r2SCAN+rVV10 gives monoclinic K₂₈H₂₆O (Cm, monoclinic) a bulk modulus of 15 GPa.

r2SCAN predicts that monoclinic lithium magnesium zirconium nitride Li₄MgZr₃N₆ (Cm, monoclinic) has a bulk modulus of 148 GPa.

r2SCAN+rVV10 predicts that GdBi17As6Te17S (P1) has a bulk modulus of 29 GPa.

r2SCAN gives tetragonal Fe-Pd compound Fe₇Pd₃ (P4/nmm, tetragonal) a bulk modulus of 173 GPa.

r2SCAN+U+rVV10 gives rhombohedral TiV(PO₄)₃ (R3̄, rhombohedral) a bulk modulus of 62 GPa.

r2SCAN+rVV10 predicts that monoclinic cesium thallium iodide CsTlI₄ (P2₁/c, monoclinic) has a bulk modulus of 11 GPa.

r2SCAN gives BaThAs2 (R-3m) a bulk modulus of 61 GPa.

r2SCAN gives hexagonal RbHfZr₄O₂N₄ (P6̄m2, hexagonal) a bulk modulus of 189 GPa.